First-principles data

According to r2SCAN, Co2ZnSi in P4/mmm has a maximum atomic magnetic moment μ_max of 0.62 μB, a μ0M of 0.00 T, a Fermi-level spin polarization magnitude of 0.00 % and an energy advantage of parallel spin alignment over the best alternative arrangement of -13 meV per magnetic atom.
At the r2SCAN level, RaMn2Sb2 in P-3m1, trigonal shows a maximum atomic magnetic moment μ_max of 4.30 μB, a μ0M of 0.00 T and an energy advantage of parallel spin alignment over the best alternative arrangement of -187 meV per magnetic atom.
At the r2SCAN+U level, Ni5O8 in R-3m shows a maximum atomic magnetic moment μ_max of 1.67 μB, a μ0M of 0.00 T and an energy advantage of parallel spin alignment over the best alternative arrangement of -106 meV per magnetic atom.
According to r2SCAN, Fe3Al2Si in P-3m1, trigonal (remark: the magnetic order is undecided) has a maximum atomic magnetic moment μ_max of 1.12 μB, a μ0M of 0.00 T, a Fermi-level spin polarization magnitude of 0.00 % and an energy advantage of parallel spin alignment over the best alternative arrangement of -2 meV per magnetic atom.
At the r2SCAN level, La2Mn3ZnGe4 in P-4m2 shows a maximum atomic magnetic moment μ_max of 3.72 μB, a μ0M of 0.00 T, a Fermi-level spin polarization magnitude of 0.00 % and an energy advantage of parallel spin alignment over the best alternative arrangement of -70.9 meV per magnetic atom.
At the r2SCAN+U level, Y2Cu2O5 in Pna21 (remark: the magnetic order is undecided) shows a maximum atomic magnetic moment μ_max of 0.67 μB, a μ0M of 0.00 T and an energy advantage of parallel spin alignment over the best alternative arrangement of 0.0 meV per magnetic atom.
At the r2SCAN level, Ti2NbZn in I4/mmm (remark: the magnetic order is undecided) shows a maximum atomic magnetic moment μ_max of 0.32 μB, a μ0M of 0.12 T, a Fermi-level spin polarization magnitude of 11 % and an energy advantage of parallel spin alignment over the best alternative arrangement of 0.0 meV per magnetic atom.
At the r2SCAN level, Fe3Au in P4/mmm shows a maximum atomic magnetic moment μ_max of 3.10 μB, a μ0M of 1.90 T and a Fermi-level spin polarization magnitude of 60 %.
According to r2SCAN, Mg3MnTe4 in P-4m2 has a maximum atomic magnetic moment μ_max of 4.39 μB, a μ0M of 0.00 T and an energy advantage of parallel spin alignment over the best alternative arrangement of -49 meV per magnetic atom.
At the r2SCAN+rVV10 level, ZnCr2F12 in P-1, triclinic (remark: the magnetic order is undecided) shows a maximum atomic magnetic moment μ_max of 0.83 μB, a μ0M of 0.13 T and an energy advantage of parallel spin alignment over the best alternative arrangement of 0.0 meV per magnetic atom.
In experiments on Fe3B (I-4), the saturation magnetisation is 1.62 T (tetragonal, 298 K). At the r2SCAN level, bct Fe3B shows a maximum atomic magnetic moment μ_max of 2.65 μB, a μ0M of 2.15 T, a Fermi-level spin polarization magnitude of 33 % and an energy advantage of parallel spin alignment over the best alternative arrangement of 127 meV per magnetic atom.
At the r2SCAN level, tetragonal CrB in I41/amd (remark: the magnetic order is undecided) shows a maximum atomic magnetic moment μ_max of 0.45 μB, a μ0M of 0.00 T, a Fermi-level spin polarization magnitude of 0.00 % and an energy advantage of parallel spin alignment over the best alternative arrangement of -2 meV per magnetic atom.